Simulation summary

Within PET-MAD-S 1.6+D3(BJ) (machine-learned potential), CdMg₃S₃Se (P3m1) is found to have an incompressibility of 57 GPa.
ordered Sn₀.₁Si₀.₄Ge₀.₅ (I4̄m2) was studied in PET-OMat-S (machine-learned potential), where its incompressibility equals 65 GPa.
Within GGA-PBE, zinc-blende titanium carbide (F4̄3m) is found to have an incompressibility of 165 GPa. Measurements on TiC (rock-salt, Fm-3m) find a bulk modulus of 242 GPa.
CsLiTeO4 (I-4) was studied in GGA-PBE, where its incompressibility equals 23 GPa.
Al₃Co (Pm3̄m) was studied in EAM (force field), where its incompressibility equals 101 GPa.
Within PET-OMat-S (machine-learned potential), Li₃Ru₃PdO₈ (R3̄m) is found to have an incompressibility of 101 GPa.
Within SevenNet-l3i5 (machine-learned potential), Ba₃CdP₂O (P4/mmm) is found to have an incompressibility of 31 GPa.
Within RPBE+D3, B1 gallium phosphide is found to have an incompressibility of 92 GPa. In experiments on GaP (zincblende, F-43m), the bulk modulus is 88 GPa.
Hf₂FePt₃ (R3̄m) was studied in MACE-MPA-0 (machine-learned potential), where its incompressibility equals 214 GPa.
w-indium nitride was studied in r2SCAN+rVV10, where its incompressibility equals 142 GPa. As measured, it has a bulk modulus of 125 GPa (wurtzite, X-ray diffraction).
CuZnO₂ (P4/mmm) was studied in MACE-MPA-0 (machine-learned potential), where its incompressibility equals 181 GPa.
Within PET-OMat-S (machine-learned potential), HfZrO4 (I-4m2) is found to have an incompressibility of 179 GPa.
NiCuZn₂ (Pmmm) was studied in AM05, where its incompressibility equals 151 GPa.
MnFeAuAl (F-43m) (on the lattice of MnFeNiAl) was studied in GGA-PBEsol, where its incompressibility equals 361 GPa.
CdHgZn₂S₄ (P3m1) was studied in PET-OMAD-S (machine-learned potential), where its incompressibility equals 66 GPa.
Within GGA-PBE, TaSiC₂ (P3m1) is found to have an incompressibility of 206 GPa.